[HSE06 ΔSCF on r²SCAN geometries] InGaZnO4 quenched into the amorphous state at 270 K ps⁻¹, O atom (neighbours Ga at 1.89 Å (which has 4 O), Zn at 2.00 Å (3 O), In at 2.10 Å (6 O); 3.55 Å from the defect) at an O vacancy holding one H (charge -1; as H on metal; the missing O was bonded to 2 In and 2 Zn; nearest metals Zn at 1.8 Å, In at 2.1 Å, Zn at 2.1 Å, In at 2.4 Å and Ga at 3.3 Å) (remark: not checked against measurements; a learned potential made the glass; it may ionize in a larger cell; metals trap two of the electrons, and in HSE06 such forms are almost never as stable as charge +1; without the cell's charged background, about 0.2 eV higher per unit of positive charge): XPS chemical shift ΔEb of the O 1s level relative to its mean in the defect-free film = -1.17 eV
[HSE06 ΔSCF on r²SCAN+rVV10 geometries] (-111)-oriented monoclinic HfO2 after surface hydroxylation (2.3 × 10¹⁴ terminal and 2.3 × 10¹⁴ bridging OH groups/cm²), O atom (in C4H10O3P; bonded to P, and to Hf of the surface; one of 2 alike) of reacted BuPO3H2 (split into C4H10O3P (on Hf) and H (on O)), surface coverage 0.76 nm⁻² (remark: not checked against measurements; other products may be lower): core-level O 1s binding-energy shift (relative to O bonded to P in gaseous BuPO3H2) = -0.39 eV
[LAK ΔSCF on r²SCAN geometries] amorphous phase of In-Ga-Zn-O with 4:1:1 cation stoichiometry, O atom (of a hydroxyl; neighbours In at 2.12 Å (which has 6 O), In at 2.20 Å (6 O), In at 2.38 Å (6 O); H at 0.984 Å; 0.98 Å from the defect) at interstitial H (charge +1; as a hydroxyl; nearest metals In at 2.7 Å, In at 2.7 Å, In at 2.8 Å, In at 3.0 Å and In at 3.1 Å) (remark: a learned potential made the glass; the structure isn't a minimum in HSE06; includes a lasting rearrangement of the glass; without the cell's charged background, about 0.2 eV higher per unit of positive charge): XPS chemical shift ΔEb of the O 1s level relative to its mean in the defect-free film = 1.58 eV
[PBEsol ΔSCF on HSE06 geometries] a-Al2O3-coated a-SiO2, O atom (bonded to 1 Si at 1.72 Å and 2 Al at 1.83 to 1.85 Å; 4.2 Å from the defect's centre; 1.3 Å into the amorphous Al2O3 from the interface) at an O vacancy with added F (charge -1; 1.1 Å into the amorphous Al2O3 from the interface) in a stack (remark: atoms' shifts narrowly missed their lab check; one small model of the interface; atoms move off their sites): O 1s core-level shift relative to the same atom in the defect-free structure = -0.92 eV, O 1s initial-state shift referenced to the same atom without the defect = -0.77 eV, final-state component of the O 1s CLS vs. the same atom in the defect-free cell = -0.15 eV
[PBEsol ΔSCF on HSE06 geometries] amorphous ZrO2 on amorphous Al2O3, O atom (bonded to 2 Al at 1.75 to 2.05 Å and 1 Zr at 2.00 Å; 2.5 Å from the defect's centre; 0.5 Å into the amorphous Al2O3 from the interface) at an O vacancy (charge 0; 0.6 Å into the amorphous ZrO2 from the interface) in a stack (remark: atoms' shifts narrowly missed their lab check; one small model of the interface): O 1s core-level shift relative to the same atom in the defect-free structure = 0.02 eV, O 1s initial-state shift referenced to the same atom without the defect = 0.27 eV, final-state component of the O 1s CLS vs. the same atom in the defect-free cell = -0.25 eV
[r²SCAN ΔSCF] amorphous phase of In-Ga-Zn-O with 1:1:4 cation stoichiometry, O atom (neighbours Zn at 1.88 Å (which has 3 O), Zn at 2.11 Å (4 O), In at 2.15 Å (6 O), In at 2.21 Å (6 O); 2.75 Å from the defect) at an O vacancy holding one H (charge +1; as H on metal; the missing O was bonded to 1 Ga and 2 Zn; nearest metals Zn at 1.9 Å, Ga at 1.9 Å, Zn at 2.3 Å, Zn at 3.5 Å and In at 3.6 Å) (remark: not checked against measurements; a learned potential made the glass; without the cell's charged background, about 0.2 eV higher per unit of positive charge): XPS chemical shift ΔEb of the O 1s level relative to its mean in the defect-free film = 0.42 eV
[HSE06 ΔSCF on r²SCAN+rVV10 geometries] amorphous Al2O3 surface at a coverage of 7.2 OH per nm², O atom (bonded to C, and to Al of the surface) of intact adsorbed RuCpEt(CO)2, surface coverage 0.90 nm⁻² (remark: not checked against measurements; one small patch, and a learned potential made the glass; the surface is metastable, as it has a lower form): core-level O 1s binding-energy shift (relative to O bonded to C in gaseous RuCpEt(CO)2) = 0.10 eV
[HSE06 ΔSCF on r²SCAN+rVV10 geometries] amorphous SiO2 surface at a coverage of 4.1 OH per nm², O atom (in a molecule with no bond to the surface; bonded to H and C; accepting an H bond from O, donating an H bond to O) of intact adsorbed iPrOH, surface coverage 0.69 nm⁻² (remark: not checked against measurements; one small patch, and a learned potential made the glass; the surface is metastable, as it has a lower form): core-level O 1s binding-energy shift (relative to O bonded to H and C in gaseous iPrOH) = -0.21 eV